First-principles data

CuTe$_{2}$ (copper ditelluride) (space group P$\bar{3}$m1) | r2SCAN+rVV10 | imaginary part of the interband dielectric function at 3 eV: 3.2 | imaginary part of the interband dielectric function at 5 eV: 4.6
PrNi12B6 (space group Cmc21) | r2SCAN | mean Bader charge on praseodymium atoms: 1.73 e | mean Bader charge on nickel atoms: 0.00 e | mean Bader charge on boron atoms: -0.29 e
AuCa (space group Cmcm) | r2SCAN | volume-normalized absorption cross section of a small nanosphere in water (400–700 nm): 33 μm²/μm³ | volume-normalized absorption cross section of a small nanosphere in water (700–1350 nm): 7.3 μm²/μm³
Sm4Fe3B6 (space group C2/m) | r2SCAN | Fermi-level DOS projected onto Sm 5d orbitals (per eV per Sm atom): 0.30 | Fermi-level DOS projected onto Fe 3d orbitals (per eV per Fe atom): 0.51 | Fermi-level DOS projected onto B 2p orbitals (per eV per B atom): 0.073
Ru$_{2}$Zr (space group Fd$\bar{3}$m) | r2SCAN | Zr 4d PDOS per atom integrated over occupied states: 2.9 | Zr 4d-band center vs. E$_{F}$ (occupied states): -2.50 eV | Ru 4d PDOS per atom integrated over occupied states: 7.2 | Ru 4d-band center vs. E$_{F}$ (occupied states): -2.96 eV
PtNi$_{3}$Ca$_{2}$Ge$_{4}$ (space group P$\bar{4}$m2) | r2SCAN | logarithmic derivative of the magnetic moment with respect to volume: 1.49 | bulk modulus B: 110 GPa
Pd$_{2}$GdSi (space group Pnma) | r2SCAN | C$_{44}$: 38.8 GPa | C$_{55}$: 62.2 GPa | C$_{66}$: 45.0 GPa
RhZrSb (space group F$\bar{4}$3m) | r2SCAN | density-of-states mass of conduction electrons: 3.6 m₀ | CB effective density of states at 300 K: 1.7e+20 cm^-3 | CB1–CB2 separation: 0.22 eV | effective mass (holes): 0.57 m₀ | valence band DOS mass: 1.9 m₀ | 300 K effective density of valence-band states N$_{V}$: 6.4e+19 cm^-3
KCrSe2 (space group R-3m) | r2SCAN shifted to the HSE06 gap | index of refraction at 589 nm for light polarized perpendicular to the c-axis: 3.41 | index of refraction for c-polarized light (589 nm): 2.79
CoLaGe$_{3}$ (space group Cmmm) | r2SCAN | absolute value of the nuclear quadrupole coupling constant of cobalt: 37.8 MHz | highest-frequency Co NQR line: 8.07 MHz
RhAuSe$_{4}$ (space group P2/m) | r2SCAN | computed SOC-corrected band gap: 0.00 eV
Pd$_{6}$La$_{2}$B (space group R$\bar{3}$m) | r2SCAN | volume: 17 A^3/atom
La2PtAg (space group P21/m) | r2SCAN | volume-normalized absorption cross section of a small nanosphere in water (400–700 nm): 26 μm²/μm³ | volume-normalized absorption cross section of a small nanosphere in water (700–1350 nm): 6.9 μm²/μm³
Bi$_{4}$TlF$_{13}$ (space group I$\bar{4}$) | r2SCAN+SOC | magnitude of the valence-band spin splitting: 0.00 meV | spin-orbit-induced spin splitting in the conduction band: 5 meV
TlKF$_{4}$ (space group P3$_{1}$) | r2SCAN | CBM effective mass: 0.59 m₀
Zn$_{2}$Pt$_{6}$La$_{3}$ (space group Im$\bar{3}$m) | r2SCAN | optical reflectivity R at 450 nm: 46 % | optical reflectivity R at 550 nm: 47 % | optical reflectivity R at 633 nm: 58 % | optical reflectivity R at 650 nm: 59 %
Hf4AuPN2 (space group P-6m2) | r2SCAN | intraband plasma frequency: 3.44 eV | square root of the mean-square Fermi velocity: 5.07 ×10⁵ m/s | interconnect figure of merit ρλ: 22.5 ×10⁻¹⁶ Ω m² | smallest principal plasma frequency: 2.04 eV | maximum plasma energy ħω_p: 3.96 eV | resistivity scaling figure of merit ρλ for the best axis: 17.8 ×10⁻¹⁶ Ω m²
CuMnHf$_{2}$ (space group P4/mmm) | r2SCAN | mean Bader basin volume V$_{Bader}$ of Hf: 16.3 Å³ | mean Bader basin volume V$_{Bader}$ of Mn: 18.4 Å³ | mean Bader basin volume V$_{Bader}$ of Cu: 18.3 Å³
Cu$_{11}$Y$_{6}$O$_{24}$ (space group P$\bar{1}$) | r2SCAN | C$_{44}$: 69.0 GPa | C$_{55}$: 96.6 GPa | C$_{66}$: 56.6 GPa | C$_{14}$: -11.8 GPa | C$_{15}$: 42.6 GPa | C$_{16}$: 13.7 GPa
AlFeMn$_{2}$O$_{6}$ (space group P1) | r2SCAN+U | computed band gap E$_{g}$: 0.4 eV
Mg5InSn2 (space group Immm) | r2SCAN | shortest Mg–Sn bond length: 2.90 angstrom | shortest Mg–In bond length: 3.25 angstrom
Ga$_{3}$CuCo$_{2}$ (space group P4/mmm) | r2SCAN | logarithmic derivative of the magnetic moment with respect to volume: 1.93 | bulk modulus B: 160 GPa
LiTiNiAl (space group F-43m) | r2SCAN | Ti 3d PDOS per atom integrated over occupied states: 3.0 | band center ε_3d − E$_{VBM}$ of occupied Ti states: -1.33 eV | Ni 3d PDOS per atom integrated over occupied states: 8.8 | band center ε_3d − E$_{VBM}$ of occupied Ni states: -2.06 eV | Al 3p PDOS per atom integrated over occupied states: 2.9 | band center ε_3p − E$_{VBM}$ of occupied Al states: -2.09 eV
InZn$_{7}$Sr$_{2}$ (space group P$\bar{4}$m2) | r2SCAN | volume-normalized absorption cross section of a small nanosphere in water (400–700 nm): 24 μm²/μm³ | volume-normalized absorption cross section of a small nanosphere in water (700–1350 nm): 4.4 μm²/μm³